Computed values

compound	symmetry	method	calculated density [g/cm³]	energy relative to the most stable decomposition products [meV atom⁻¹]	cohesion energy [eV/atom]	lab value
Li₄O₄Pb	Cmcm	r2SCAN meta-GGA	5.08	-13	4.02	density = 4.98 g/cm³ (orthorhombic)